Calculated properties

Calculations on the monoclinic Fe2Ir5Ni2(100) surface (C2/m) (10.5-Å-thick slab) with HISS (remark: not the ground state) yield a theoretical band gap of 0.00 eV.